Mo3In [Pm-3n] by DFT (r2SCAN) (remark: without LO-TO splitting) => highest zone-center phonon frequency 240 cm-1
LiHfRhSi [F-43m] by DFT (PBEsol) => lowest optical phonon at the zone centre (negative if imaginary) 196.7 cm⁻¹, mean electronic relative permittivity 16.47, mean lattice thermal conductivity at 300 K 17.30 W/(m K), mean lattice thermal conductivity at 300 K with a single isotope of each element 17.50 W/(m K), long-wavelength refractive index (mean over directions) 4.058, birefringence (extraordinary less ordinary index) 0.000
Ca2HFCl2 [P-4m2] by SevenNet-l3i5+D3(BJ) (machine-learned potential) => shear modulus (Hill average) 27.05 GPa, Young's modulus (Hill average) 69.06 GPa, elastic constant C11 99.42 GPa, elastic constant C12 32.18 GPa, elastic constant C13 39.13 GPa, elastic constant C33 57.44 GPa
CuAgCoBr4 [I-4], +1.5% uniaxial strain along [110] by LDA+U => largest spin moment on one atom 2.625 μB